DFT results

1. Cd₄TeSSe₂ (#8), SL with (m, n) = (1, 1): DFT (PBE) energy of formation -0.42 eV/atom